{"compound": "PbSb4Te7", "space_group": "P-3m1", "method": "HSE03", "remark": "doubtful: the step to a band edge, which was taken from another method's bands, may not hold here", "theoretical minimum direct band gap [eV]": 0.200}
{"compound": "LaPd2Si2", "space_group": "I4/mmm", "system": "on the lattice of LaMn2Si2", "method": "PBEsol", "DOS near EF (about ±0.2 eV) [states/eV per atom]": 0.698}
{"compound": "rhombohedral Mn3Co2O5", "space_group": "R-3m, no. 166", "system": "(11-20) plane strained biaxially by -1.5%", "method": "PBE", "c [Å]": 35.58, "density [g/cm³]": 5.986, "mean nearest-neighbour (NN) spacing [Å]": 2.117, "minimum first-shell distance around Mn [Å]": 2.095, "largest Mn–ligand distance in the first coordination shell [Å]": 2.256, "out-of-plane strain ε⊥ for the (11-20) orientation [%]": 2.378}
{"compound": "rocksalt AgCl", "space_group": "Fm-3m, no. 225", "system": "(110) plane strained biaxially by -1.5%", "method": "PBEsol", "theoretical minimum direct band gap [eV]": 3.016, "experiment": "unstrained AgCl (Fm-3m): smallest direct gap 5.15 eV"}